Simulation summary

Calculations on Cu<sub>2</sub>ZnSnTe<sub>2</sub>S<sub>2</sub> (space group No. 5) with DFT-HSE06 yield a calculated band-gap energy of 0.8 eV.
With DFT-r2SCAN, we obtain for AgAsO<sub>3</sub> (space group No. 148) a calculated density of 6.43 g/cm³, an energy relative to competing phases of -19 meV/atom and an atomization energy per atom of 3.84 eV atom⁻¹.
With r2SCAN0, we obtain for Sr<sub>16</sub>CrSi<sub>7</sub>O<sub>32</sub> (space group No. 1) (remark: the magnetic order is undecided) a magnetization M of 0.0 Bohr magnetons per atom.
With DFT-r2SCAN, we obtain for Ba<sub>2</sub>WO<sub>3</sub>F<sub>4</sub>(110) surface (space group No. 9) an E<sub>surf</sub> of 0.5 J/m^2.
With DFT-r2SCAN, we obtain for Hg<sub>4</sub>TeSe<sub>3</sub> (space group No. 31) a B<sub>0</sub> of 44 GPa.
With DFT-r2SCAN, we obtain for La<sub>2</sub>Ru<sub>2</sub>Sn (space group No. 15) an atomic volume of 24 Å³/atom.
With DFT-HSE06, we obtain for In<sub>5</sub>P<sub>3</sub>Te<sub>3</sub> (space group No. 25) a calculated direct band gap of 0.30 eV, a calculated band gap including spin-orbit coupling of 0.28 eV, a calculated density of 5.24 g/cm³ and an energy relative to competing phases of 22 meV/atom.
With r2SCAN+rVV10, we obtain for a neutral Te vacancy in ZnBe3Te4 (space group I-42m) (Te-rich) an E<sub>form</sub> of 3.9 eV.